Calculated properties

PBEsol on HSE06 geometries gives Al-site Mn in AlN (charge +2, spin 1, about C3v symmetry, nucleus: N with 1 Mn at 1.80 Å and 3 Al at 1.98 to 2.00 Å, 1.8 Å from the atom with the most spin, mean of 3 alike) an isotropic ¹⁴N hfcc of -1.73 MHz, a ¹⁴N dipolar HFCC A_dip (A∥ = A_iso + 2A_dip) of -1.50 MHz, a CQ(¹⁴N) of 1.38 MHz and a net spin within the atom's Voronoi cell of 0.022 electrons.